DFT results

When the Si-H bond of SiH$_{2}$(SiH$_{3}$)-H, a model cluster for silicon, oxidized by aqueous H$_{2}$O$_{2}$ in the presence of F⁻ (3 extra waters included explicitly, relative to the preassociated etchant at 1 M, multistep oxidation path) is calculated with ωB97M-V/SMD//B3LYP-D4 (remark: this method missed its lab check), the electronic energy of the reactant complex relative to the separated reactants is -18.9 kJ/mol, the electronic energy of the first transition state relative to the separated reactants (Si-F forms) is 13.4 kJ/mol, the electronic energy of the intermediate relative to the separated reactants (adduct) is 8.2 kJ/mol, the electronic energy of the second transition state relative to the separated reactants (H-O forms, Si-H breaks, O-O breaks and H transfer) is 90.9 kJ/mol and the electronic energy of the product complex relative to the separated reactants is -446.5 kJ/mol.
We ran ωB97M-V/SMD//B3LYP-D4 on the aqueous cleavage of the Si-N bond of SiF3-NHSiH3 (a cluster model of silicon nitride) by HF (6 further explicit waters, etchant at 1 mol/L, associative path) (remark: this method missed its lab check) and found that its electronic energy of the reactant complex relative to the separated reactants is -22.4 kJ/mol, its electronic energy of the first transition state relative to the separated reactants (Si-F forms and H transfer) is -23.7 kJ/mol, its electronic energy of the first intermediate relative to the separated reactants (adduct) is -84.1 kJ/mol, its electronic energy of the second transition state relative to the separated reactants (H transfer) is -59.4 kJ/mol, its electronic energy of the second intermediate relative to the separated reactants (adduct) is -92.2 kJ/mol and its electronic energy of the third transition state relative to the separated reactants (Si-O forms) is -71.3 kJ/mol.
When the aqueous cleavage of the Si-C bond of Si(OH)3-CH3 (a cluster model of a low-k organosilicate) by F⁻ (no further explicit waters, etchant at 1 mol/L, associative path) is calculated with ωB97M-V/SMD//B3LYP-D4 (remark: this method missed its lab check; with so few waters the separated reactants lie too high, so the etchant seems too reactive), the electronic energy of the reactant complex relative to the separated reactants is -54.0 kJ/mol, the electronic energy of the first transition state relative to the separated reactants (Si-F forms) is -39.9 kJ/mol, the electronic energy of the intermediate relative to the separated reactants (adduct) is -60.7 kJ/mol, the electronic energy of the second transition state relative to the separated reactants (Si-C breaks and H transfer) is 61.0 kJ/mol and the electronic energy of the product complex relative to the separated reactants is -136.0 kJ/mol.
We ran ωB97M-V/SMD//B3LYP-D4 on the aqueous cleavage of the Si-O bond of Si(OH)3-OH by F⁻ (6 further explicit waters, etchant at 1 mol/L, associative path) (remark: this method missed its lab check) and found that its electronic energy of the reactant complex relative to the separated reactants is -59.1 kJ/mol, its electronic energy of the first transition state relative to the separated reactants (Si-F forms) is -31.3 kJ/mol, its electronic energy of the intermediate relative to the separated reactants (adduct) is -52.9 kJ/mol, its electronic energy of the second transition state relative to the separated reactants (Si-O breaks and 2 H transfers) is 12.5 kJ/mol and its electronic energy of the product complex relative to the separated reactants is -46.7 kJ/mol.
When hydrolytic cleavage of the germanium–oxygen bond of the GeO$_{2}$ model compound Ge(OH)$_{3}$-OGe(OH)$_{3}$ by H$_{3}$O⁺ in aqueous acid (microsolvated by 4 extra waters, 1 mol/L etchant, associative route) is calculated with ωB97M-V/SMD//B3LYP-D4 (remark: this method missed its lab check; probably too high, as the hydronium must stay beside the bond), the electronic energy of the reactant complex relative to the separated reactants is -58.4 kJ/mol, the electronic energy of the first transition state relative to the separated reactants (Ge-O forms) is -43.2 kJ/mol, the electronic energy of the first intermediate relative to the separated reactants (adduct) is -54.4 kJ/mol, the electronic energy of the second transition state relative to the separated reactants (H transfer) is -32.9 kJ/mol, the electronic energy of the second intermediate relative to the separated reactants (adduct) is -36.9 kJ/mol and the electronic energy of the third transition state relative to the separated reactants (H transfer) is -26.6 kJ/mol.
We ran ωB97M-V/SMD//B3LYP-D4 on HF-mediated Si–O bond scission in the SiO$_{2}$ model cluster Si(OH)$_{3}$-OSi(OH)$_{3}$ in water (microsolvated by 6 extra waters, 1 mol/L etchant, associative route) (remark: this method missed its lab check) and found that its electronic energy of the reactant complex relative to the separated reactants is -79.3 kJ/mol, its electronic energy of the first transition state relative to the separated reactants (Si-F forms) is -49.8 kJ/mol, its electronic energy of the first intermediate relative to the separated reactants (adduct) is -66.5 kJ/mol, its electronic energy of the second transition state relative to the separated reactants (H transfer) is -56.1 kJ/mol, its electronic energy of the second intermediate relative to the separated reactants (adduct) is -60.6 kJ/mol and its electronic energy of the third transition state relative to the separated reactants (Si-O breaks) is -54.3 kJ/mol.
When Si-C bond breaking in SiF$_{3}$-CH=CH$_{2}$ by OH⁻ in aqueous solution, modelling a low-k film as deposited or plasma-exposed (microsolvated by 3 extra waters, 1 mol/L etchant, associative route) is calculated with ωB97M-V/SMD//B3LYP-D4 (remark: this method missed its lab check), the electronic energy of the reactant complex relative to the separated reactants is -18.7 kJ/mol, the electronic energy of the first intermediate relative to the separated reactants (adduct) is -138.1 kJ/mol, the electronic energy of the second transition state relative to the separated reactants (Si-O forms) is -94.3 kJ/mol, the electronic energy of the second intermediate relative to the separated reactants (adduct) is -100.7 kJ/mol, the electronic energy of the third transition state relative to the separated reactants (Si-C breaks and H transfer) is -2.5 kJ/mol and the electronic energy of the product complex relative to the separated reactants is -231.2 kJ/mol.
When the aqueous oxidation of the Si-Si bond of SiF3-SiH2BH3⁻ (a cluster model of boron-doped silicon) by peracetic acid (3 further explicit waters, etchant at 1 mol/L, multistep oxidation) is calculated with ωB97M-V/SMD//B3LYP-D4 (remark: this method missed its lab check), the electronic energy of the reactant complex relative to the separated reactants is -30.0 kJ/mol, the electronic energy of the first transition state relative to the separated reactants (Si-O forms and H transfer) is -3.3 kJ/mol, the electronic energy of the intermediate relative to the separated reactants (adduct) is -11.0 kJ/mol, the electronic energy of the second transition state relative to the separated reactants (Si-O forms, Si-Si breaks, O-O breaks and H transfer) is 11.7 kJ/mol and the electronic energy of the product complex relative to the separated reactants is -567.9 kJ/mol.
When Si-C bond breaking by HF$_{2}$⁻ in the water-solvated Si(OH)$_{3}$-CH$_{3}$ cluster model of a low-permittivity organosilicate (microsolvated by 6 extra waters, 1 mol/L etchant, associative route) is calculated with ωB97M-V/SMD//B3LYP-D4 (remark: this method missed its lab check), the electronic energy of the reactant complex relative to the separated reactants is -44.8 kJ/mol, the electronic energy of the first transition state relative to the separated reactants (Si-F forms) is 11.4 kJ/mol, the electronic energy of the intermediate relative to the separated reactants (adduct) is -12.1 kJ/mol, the electronic energy of the second transition state relative to the separated reactants (Si-C breaks and H transfer) is 91.2 kJ/mol and the electronic energy of the product complex relative to the separated reactants is -141.1 kJ/mol.
We ran ωB97M-V/SMD//B3LYP-D4 on the breaking of the Nb-O bond in a cluster model of Nb₂O₅, NbO(OH)₂-ONbO(OH)₂, by HF with H₃O⁺ participation in the aqueous phase (with 3 extra waters treated explicitly, 1 mol L⁻¹ preassembled etchant, metal first coordinates the incoming group) (remark: this method missed its lab check; a structure keeps a stray imaginary mode; includes the metal's uptake of water; the metal may hold too few waters; forms with a further bridge, which can be much lower, were left out) and found that its electronic energy of the reactant complex relative to the separated reactants is -140.1 kJ/mol.
When the aqueous cleavage of the In-O bond of In(OH)2(H2O)-OGa(OH)2(H2O) (a cluster model of an oxide of In, Ga, Zn or Sn, such as IGZO or ITO) by oxalic acid (3 further explicit waters, etchant at 1 mol/L, a path on which the metal first binds the new group) is calculated with ωB97M-V/SMD//B3LYP-D4 (remark: this method missed its lab check; includes the metal's uptake of water; the metal may hold too few waters; forms with a further bridge, which can be much lower, were left out), the electronic energy of the reactant complex relative to the separated reactants is -140.6 kJ/mol, the electronic energy of the first transition state relative to the separated reactants (In-O forms and H transfer) is -83.4 kJ/mol, the electronic energy of the first intermediate relative to the separated reactants (with the bond whole and a new group other than water on the metal) is -174.7 kJ/mol, the electronic energy of the second transition state relative to the separated reactants (In-O forms) is -138.1 kJ/mol and the electronic energy of the third transition state relative to the separated reactants (In-O breaks) is -136.3 kJ/mol.
We ran ωB97M-V/SMD//B3LYP-D4 on Si-O bond breaking by H$_{3}$PO$_{4}$ + H$_{3}$O⁺ (aqueous, SiO_xN_y cluster model Si(NH$_{2}$)$_{2}$(OH)-OSiH$_{3}$) (associative reaction path, 1 M etchant as a preformed complex, 3 added explicit waters) (remark: this method missed its lab check) and found that its electronic energy of the reactant complex relative to the separated reactants is -96.4 kJ/mol, its electronic energy of the first transition state relative to the separated reactants (Si-O forms and H transfer) is -82.7 kJ/mol, its electronic energy of the first intermediate relative to the separated reactants (adduct) is -126.9 kJ/mol, its electronic energy of the second transition state relative to the separated reactants (H transfer) is -96.3 kJ/mol, its electronic energy of the second intermediate relative to the separated reactants (adduct) is -110.5 kJ/mol and its electronic energy of the third transition state relative to the separated reactants (H transfer) is -95.2 kJ/mol.